Calculated properties

monoclinic HfO2 [P21/c], F on O's site next to S on O's site, charge 0, spin 1/2, on the O site with 3 Hf at a mean 2.08 Å and the O site with 3 Hf at a mean 2.08 Å, about C1 symmetry, nucleus: O with 4 Hf at 2.12 to 2.28 Å, 2.14 Å from the atom with the most spin; r2SCAN on HSE06 geometries (remark: this charge is never the stable one; in a test radical the isotropic part was over 25% off the all-electron value); isotropic hyperfine parameter a for ¹⁷O -4.91 MHz; uniaxial hyperfine constant b of the oxygen-17 nucleus (A∥ = a + 2b) -6.64 MHz
theta-alumina, nitrogen-silicon pair (N_O–Si_Al), charge +1, spin 1/2, on the Al site with 4 O at a mean 1.77 Å and the O site with 3 Al at a mean 1.79 Å, about C1 symmetry, nucleus: O with 3 Al at 1.76 to 1.88 Å, 2.73 Å from the atom with the most spin; PBEsol on HSE06 geometries; isotropic hyperfine parameter a for ¹⁷O -0.81 MHz; uniaxial hyperfine constant b of the oxygen-17 nucleus (A∥ = a + 2b) -4.15 MHz; nuclear quadrupole coupling constant of ¹⁷O 2.60 MHz; atomic spin population (Voronoi partitioning) 0.023 electrons